First-principles data

wurtzite AlN with Ca on 8.33% of the cation sites and Ti on 8.33% of the cation sites, (0001) film at -3% biaxial strain, one quasi-random Al40Ca4Ti4N48 cell, single domain
functional: r²SCAN+rVV10
remark: not checked against measurements
stress-form piezoelectric constant (e33): 1.04 C/m²
stress-form piezoelectric constant (e31): -0.67 C/m²
stress-form piezoelectric constant (e15): -0.55 C/m²
e31,f: -1.02 C/m²

wurtzite AlN(0001) thin-film capacitor with its top and bottom Al(111) electrodes shorted together, idealized single-domain stack with sharp interfaces, film of 8 cation planes, its in-plane lattice imposed on cubic close-packed Al
functional: RPBE on r²SCAN+rVV10 geometries
remark: the same calculation in r2SCAN+rVV10 missed its lab check; an electrode reconstructed; includes any change in the interface's bonding
electron barrier change ΔΦ_n upon polarization switching (away from the electrode minus toward it): -0.08 eV

gas-phase reaction Hf(N(CH3)2)3Cp + C6H5OH → Hf(OC6H5)(N(CH3)2)3 + CpH, second reactant: a molecular model of a phenolic hydroxyl; surface modeled: an oxidised carbon mask, or a resist
functional: r²SCAN-D4//ωB97X-D3(BJ)
remark: not checked against measurements
molar reaction enthalpy Δ_rH at T = 298 K: -3.0 kJ mol⁻¹

gas-phase reaction Cu(hfac)2(PH3) → Cu(hfac)2 + PH3, hfac: hexafluoroacetylacetonato
functional: PBE0-D3(BJ)
Cu-P bond distance to the departing ligand in the reactant complex: 2.787 Å
summed Wiberg-Mayer bond order to the departing ligand: 0.12
reciprocal of the compliance constant of the bond that breaks: 13 N/m
Q_Bader(L), L = leaving ligand, reactant geometry: 0.09 e
electronic dissociation energy with fragments kept at their geometries in the reactant: 40 kJ mol⁻¹

gas-phase dissociative ionization e⁻ + Ge(NMe2) → Ge⁺ + NMe2 + 2 e⁻
functional: B2GP-PLYP-D3(BJ)//ωB97X-D3(BJ)
remark: not checked against measurements
thermochemical threshold E_th(0 K): 10.99 eV

low-density a-InGaZnO4 (ρ = 5.53 g/cm³), interstitial H (charge 0; as H on metal; nearest metals Zn at 1.7 Å, Zn at 1.8 Å, Ga at 2.6 Å, Ga at 3.3 Å and Zn at 3.3 Å)
functional: HSE06 on r²SCAN geometries
remark: not checked against measurements; a learned potential made the glass; this form is never the stable one in HSE06
rms width of the whole ESR spectrum from In, Ga and H hyperfine coupling: 14.9 mT
standard deviation of the full EPR spectrum due to In, Ga and H hyperfine splittings excluding the largest-contributing nucleus: 9.1 mT
spin participation ratio (as a fraction of a cell of about 170 atoms): 0.026

gaseous Co(iPrCp)2
functional: PBE0-D3(BJ)
remark: a ground state's spin is unsure
energy of the quartet relative to the doublet: 21.6 kJ/mol

unimolecular decomposition of OsI3(g) to OsI2(g) and I(g)
functional: PBE0-D3(BJ)//ωB97X-D3(BJ)
remark: not checked against measurements
0 K bond dissociation energy: 2.27 eV